DFT results

When TlPb3Se3F (P3m1) (element: Pb) is calculated with r2SCAN, initial state alone, the mean initial-state estimate of the Pb 4f7/2 binding energy is 136.72 eV and the range of the initial-state estimates of Pb 4f7/2 over the sites is 0.07 eV.